DFT results

Compound	Space group	System	Method	Remark	Result
Si (elemental silicon)	-	substitutional indium complexed with a chromium interstitial, net magnetization 4 μB (q = +1), 5 μB (q = 0)	DD-r²SCAN	such values missed their lab check	vertical emission energy if radiative (electron capture at charge +1) 0.74 eV; vertical photoionization energy (electron release from charge 0) 0.90 eV; vertical emission energy if radiative (hole capture at charge 0) 0.24 eV; vertical photoionization energy (hole release from charge +1) 0.41 eV
monoclinic gallia	-	iron at the gallium position complexed with a hydrogen interstitial, at the Ga site with 6 O neighbors (average distance 2.00 Å), spin moment 4 μB in the +2 charge state and 5 μB in the +1 charge state	DD-r²SCAN	the pair isn't bound at some charges; such values missed their lab check	vertical emission energy if radiative (electron capture at charge +2) 3.80 eV
4H-SiC	P63mc	Mg on Si's site next to interstitial C, on the quasi-cubic site of Si, net spin 1 μB at charge +1 and 0 μB at charge 0, in a metastable form at charge +1	HSE	such energies were too low in their lab check	vertical emission energy if radiative (electron capture at charge +1) 2.54 eV; vertical photoionization energy (hole release from charge +1) 0.60 eV
monoclinic zirconium oxide	P2_1/c, no. 14	arsenic at the oxygen position, at the O site with 3 Zr neighbors (average distance 2.09 Å), spin moment 1 μB in the +2 charge state and 0 μB in the +1 charge state	r²SCAN	it has rearranged away from the named sites; one charge is never the lowest (negative U); the host also self-traps holes; such energies were too low in their lab check	vertical emission energy if radiative (hole capture at charge +1) 1.09 eV; vertical photoionization energy (hole release from charge +2) 2.88 eV